* GaN, Mn_Ga-Mg_Ga complex, charge -1, spin 2, about Cs symmetry, nucleus: Ga with 4 N at 1.93 to 1.95 Å, 3.18 Å from the atom with the most spin, mean of 2 alike: PBEsol on HSE06 geometries (remark: the isotropic part lacks core polarization) isotropic hf interaction constant a of ⁶⁹Ga 19.0 MHz, ⁶⁹Ga anisotropic hyperfine parameter b (A∥ = a + 2b) 0.93 MHz
* ZrSiO4 in I41/amd, P on Si's site, net spin 1 μB at charge -2 and 0 μB at charge -3, in a metastable form at charge -3: HSE06 (remark: one charge is never the lowest (negative U); such energies were too low in their lab check) vertical photoionisation energy for electron release from charge state -3 1.55 eV, E_em for hole capture at q = -3 (vertical, if radiative) 4.91 eV